Compound & Symmetry & Functional & Remark & Compression modulus [GPa] \\
\hline
SnPb2Si & R3m & r2SCAN & - & 40 \\
BeCa2O3 & Imm2 & MACE-MPA-0 (machine-learned potential) & doubtful & 122 \\
Mg2YAs2 & P-3m1 & PET-OMat-S (machine-learned potential) & - & 65 \\
NiZn2Si & I4/mmm & HSE06 & - & 126 \\
Te4Sb3AsCl4 & Cm & rVV10 & - & 21 \\
V3Ta2WC6 & P4mm & PBEsol & - & 329 \\
TaAlSn & Imma & PBEsol & - & 102 \\
Nb2In & I4/mmm & PBEsol & - & 145 \\
Nb6Mo & C2/m & GFN1-xTB (tight binding) & - & 109 \\
Zr3CuAu2Ga3Sn3 & P-1 & MACE-MPA-0 (machine-learned potential) & - & 102 \\
Ag3CuPd2Sn2 & Amm2 & PBEsol & - & 129 \\
silver zinc phosphate (AgZnPO4) & I-4 & PBEsol+U & - & 81 \\
wolframite-type gallium niobate & - & vdW-DF2 & - & 175 \\
Gd3KNa2S6 & C2/m & r2SCAN & - & 46 \\
LiBeAs & P63mc & PET-MAD-S 1.6 (machine-learned potential) & - & 68 \\
Li4CuNBrCl & Imm2 & PBEsol & - & 38 \\
HgZn3Te4 & P3m1 & Stillinger-Weber (force field) & - & 49 \\
HfZr2In9 & Fmmm & PBEsol & - & 89 \\
NiCuTe & P4/nmm & MACE-MPA-0 (machine-learned potential) & - & 68 \\
BaIn2 & Fd-3m & SevenNet-0 (machine-learned potential) & - & 29 \\
SnGeTiO6 & P312 & rigid-ion Morse (force field) & - & 224 \\
In2Ga2N3As & P3m1 & PBEsol & - & 115 \\
Ba4Sr2ZrO8 & I4/mmm & SevenNet-0 (machine-learned potential) & - & 77 \\
TiZrCrMo3 & R3m & PET-OMat-S (machine-learned potential) & - & 185 \\
SrCaAuSb & F-43m & LDA & - & 52 \\
Mg2BrI3 & Pm & rVV10 & - & 19 \\
RuAuSn4 & P4/mmm & PBEsol & - & 95 \\
Si3CO8 & C2 & r2SCAN & - & 38 \\
AlB3N4 & P-43m & PBEsol & - & 317 \\
SrCr2C2 & I4/mmm & MACE-MPA-0 (machine-learned potential) & - & 103 \\
Ta5VCN5 & P3m1 & PBEsol & - & 345 \\
BaPdO3 & P63mc & SevenNet-0 (machine-learned potential) & - & 51 \\